## TmCoIn5 (space group P4/mmm)
PBE results
ρ_calc: 8.51 g/cc
ΔE vs. competing phases: 1 meV/atom
density of states at the Fermi level: 0.39 per eV per atom

## RbYMnF6 (space group F-43m)
r²SCAN+U results
ρ_calc: 3.60 g/cc
ΔE vs. competing phases: 81 meV/atom